{"formula": "TlTmSe2", "sg": "R-3m", "case": "at 300 K", "xc": "r2SCAN+rVV10", "lattice thermal conductivity along the a axis within a single 100 nm grain [W/(m K)]": 1.4, "intragranular κ_lat along the b axis (grain size 100 nm) [W/(m K)]": 1.4, "grain-interior phonon thermal conductivity parallel to c at 100 nm grain size [W/(m K)]": 0.87}
{"formula": "Ti2Pt2GaSb", "sg": "#122", "case": "holes", "xc": "HSE06+SOC", "Seebeck coefficient S at T = 900 K and doping concentration 1e+18 cm⁻³ [μV K⁻¹]": 718, "Seebeck coefficient S at T = 900 K and doping concentration 1e+19 cm⁻³ [μV K⁻¹]": 570, "Seebeck coefficient S at T = 900 K and doping concentration 1e+20 cm⁻³ [μV K⁻¹]": 373, "Seebeck coefficient S at T = 900 K and doping concentration 1e+21 cm⁻³ [μV K⁻¹]": 181}
{"formula": "SrYAgSe3", "sg": "Cmcm", "xc": "r2SCAN+rVV10 and r2SCAN", "dimensionless Fröhlich coupling strength for electrons": 1.89, "electron polaron stabilization energy [meV]": 45, "electron polaron effective mass [mₑ]": 1.0, "hole polaron coupling constant (Froehlich alpha)": 1.72, "stabilisation energy of the hole polaron [meV]": 41, "m* (hole polaron) [mₑ]": 0.86}
{"formula": "YInTeO6", "sg": "P312", "xc": "HSE06", "optical dielectric constant": 3.54, "refr. index": 1.88, "Δn": 0.100, "normal-incidence reflectance below the band gap": 0.093, "electronic polarizability [Å³ per formula unit]": 13.0}